Calculations on the reaction Hf* + 4 F* + 4 SiCl4(g) → Hf vacancy + HfCl4(g) + 4 SiFCl3(g) at a top Hf atom (originally bonded to already come out onto the surface, 6.3 Å from its site, and has 6 F) on fluorinated (-111) facet of m-HfO2 carrying 18.3 F per square nanometre (rebuilt surface geometry, in-plane cell area 1.31 nm²) with HSE06-D3(BJ)//r2SCAN+rVV10 (remark: r2SCAN+rVV10 missed its lab check on which materials etch; the surface has many rebuilt forms, and lower ones may exist; the surface is metastable, as it has a lower form) yield an energy change of the overall reaction per etched atom of 1.40 eV.
With rev-vdW-DF2//r2SCAN+rVV10, we obtain for the reaction Zr* + 4 F* + 3 CH4(g) → Zr vacancy + ZrF(CH3)3(g) + 3 HF(g) at a top Zr atom (originally bonded to 6 F) on β-ZrF4 (100) surface (A = 1.54 nm² per surface cell) (remark: r2SCAN+rVV10 missed its lab check on which materials etch) an energy change of the overall reaction per etched atom of 9.86 eV.
With rev-vdW-DF2//r2SCAN+rVV10, we obtain for the reaction La* + 3 F* + 2 H2(g) → La vacancy + LaH2F(g) + 2 HF(g) at a top La atom (originally bonded to 9 F) on (0001) LaF3 (A = 1.33 nm² per surface cell) (remark: r2SCAN+rVV10 missed its lab check on which materials etch) an energy change of the overall reaction per etched atom of 10.37 eV.
Calculations on the reaction Co* + 2 Cl* + NMe3(g) → Co vacancy + CoCl2(NMe3)(g) at a top Co atom (originally bonded to 5 Cl) on (10-14) CoCl2 (A = 1.49 nm² per surface cell) with RPBE//r2SCAN+rVV10 (remark: not checked against measurements) yield an energy change of the overall reaction per etched atom of 0.02 eV.
With rev-vdW-DF2//r2SCAN+rVV10, we obtain for the reaction Al* + 3 F* + pyridine(g) → AlF3(py)(g) (py = pyridine) at the added Al atom (originally bonded to 5 F) on α-AlF3(01-12) with one extra AlF3 formula unit (A = 1.92 nm² per surface cell) (remark: not checked against measurements) an energy change of the overall reaction per etched atom of 1.02 eV.
Calculations on the reaction Al* + 3 F* + 3 SiH4(g) → Al vacancy + AlH3(g) + 3 SiH3F(g) at a top Al atom (originally bonded to 4 F and 2 O) on amorphous AlOF (rebuilt surface geometry, in-plane cell area 1.39 nm²) with RPBE//r2SCAN+rVV10 (remark: r2SCAN+rVV10 missed its lab check on which materials etch; one site of one small amorphous model) yield an energy change of the overall reaction per etched atom of 4.92 eV.
With RPBE//r2SCAN+rVV10, we obtain for the reaction Ga* + 3 F* + 3 HCOOH(g) → Ga vacancy + Ga(HCOO)3(g) + 3 HF(g) at a top Ga atom (originally bonded to 5 F) on GaF3(01-12) (5-fold-coordinated site) (A = 2.01 nm² per surface cell) (remark: r2SCAN+rVV10 missed its lab check on which materials etch) an energy change of the overall reaction per etched atom of 2.18 eV.
With ωB97M-V//r2SCAN+rVV10, we obtain for the etch reaction ZrF4(s) + 2 iPrOH(g) → ZrF2(OiPr)2(g) + 2 HF(g) of bulk ZrF4 (C2/c) (remark: only r2SCAN+rVV10 has a lab check's verdict) an energy change of the overall reaction per etched atom of 3.34 eV.